DFT results

With DFT-HSE06, we obtain for LaCsSe₄ (No. 125) a calculated least direct gap of 2.27 eV and a calculated band gap with spin-orbit coupling of 1.59 eV.